hexagonal Nb$_{2}$CrB$_{6}$ in P6/mmm / MACE-MPA-0 (machine-learned potential) / elastic constant C44: 208.2 GPa / Poisson's ratio (Hill average): 0.202 / longitudinal speed of sound in a polycrystal: 9.235 km/s / transverse speed of sound in a polycrystal: 5.641 km/s / elastic Debye temperature: 895.4 K
rhombohedral Sc$_{2}$SbTe in R-3m / LAK / density of states within about 0.2 eV of the Fermi level: 0.507 states/eV per atom / mean Fermi velocity: 4.966 10⁵ m/s
cubic BaCaRuBO$_{6}$ in F-43m / HSE (remark: not the ground state) / energy of formation: -1.6 eV per atom
monoclinic SrPt$_{4}$Sb$_{6}$ in C2/c / HSE (remark: doubtful: the gap is so narrow that the bands may be crossed or inverted) / calculated smallest direct gap: 0.324 eV
orthorhombic La$_{2}$Y$_{2}$PtCu$_{3}$ in Pmm2, Pmm2 ordering, 25% unlike pairs / MACE-MPA-0 (machine-learned potential) / energy relative to the Pmm2 order with 75% unlike pairs: -4.708 meV/atom
orthorhombic CaTi$_{2}$O$_{4}$ in Cmcm / r²SCAN / longest distance from Ti to its first shell of neighbours: 2.120 Å
monoclinic Ta$_{4}$W$_{3}$Ru in C2/m / MACE-MPA-0 (machine-learned potential) / transverse speed of sound in a polycrystal: 2.618 km/s / elastic Debye temperature: 340.9 K
rhombohedral Hg$_{3}$Cd$_{2}$S$_{5}$ in R-3m / PET-OMat-S (machine-learned potential) (remark: without LO-TO splitting) / top optical phonon: 228 cm⁻¹
rhombohedral W$_{2}$Co$_{3}$Cu in R-3m / AM05 / density of states within about 0.2 eV of the Fermi level: 1.551 states/eV per atom / spin polarisation near the Fermi level: -32.08 % / largest spin moment on one atom: 0.784 μB
monoclinic La$_{3}$In$_{4}$Ge$_{2}$ in C2/m, (001) biaxial strain, ε$_{∥}$ = +3%, ε$_{⊥}$ = 0 / HSE / calculated band gap: 0.0 eV
ZrTi3S8 in R-3m / r2SCAN+D3(BJ) / energy of formation: -1.6 eV per atom
orthorhombic Hf$_{3}$AlN$_{2}$ in Immm / r²SCAN / density: 11.08 g/cm³ / mean distance to the nearest neighbour: 2.248 Å / lattice constant a: 3.172 Å / lattice constant b: 5.271 Å / lattice constant c: 10.59 Å / mean distance from the Al site to its 6 nearest neighbours: 2.688 Å
RbCuMnTe2 in I-4m2 / HSE / energy of formation: -0.8 eV per atom
B8 BaO, at a pressure of 4 GPa / HSE / calculated smallest direct gap: 3.842 eV [experiment: BaO (NaCl type, Fm-3m) at ambient pressure: smallest direct gap 3.98 eV (single crystal, 2 K, direct gap at X point)]
CdHfSiO5 in C2/c / TASK / mean electron mass: 0.51 electron masses
monoclinic PbIBr$_{2}$ in C2/m / TASK / hole mass (harmonic mean over directions): 3.740 m_e
trigonal Mg$_{3}$S$_{2}$Te in P-3m1 / optB88-vdW / volume: 21 Å³ per atom
rhombohedral Li$_{2}$CsAsI$_{6}$ in R-3 / PBE0 / calculated smallest direct gap: 4.155 eV
trigonal In$_{3}$Al$_{3}$P$_{4}$As$_{2}$ in P3m1 / PET-OMat-S (machine-learned potential) / energy of formation: -0.4 eV per atom
trigonal La$_{6}$Mn$_{2}$InGaS$_{14}$ in P3, FM spin arrangement / HSE / volume: 24 Å³ per atom
CrPt5P in P4/mmm / MACE-MPA-0 (machine-learned potential) / shear modulus (Hill average): 69.59 GPa / Young's modulus (Hill average): 188.8 GPa / elastic constant C11: 296.2 GPa / elastic constant C12: 203.1 GPa / elastic constant C13: 153.7 GPa / elastic constant C33: 365.4 GPa
tetragonal Y$_{2}$Mn$_{3}$FeSi$_{4}$ in P-4m2, strained +4.5% in shear between [001] and [110] / GGA-PBEsol / net moment: 0.6 μB per atom
orthorhombic Ta$_{5}$NbC$_{2}$As$_{2}$ in Amm2 / GGA-PBEsol / volume: 14 Å³ per atom
cubic MnZn$_{12}$ in Im-3 / PET-OMat-S (machine-learned potential) / shear modulus (Hill average): 14.40 GPa / Young's modulus (Hill average): 40.49 GPa / elastic constant C11: 83.79 GPa / elastic constant C12: 65.47 GPa / elastic constant C44: 19.51 GPa / Poisson's ratio (Hill average): 0.406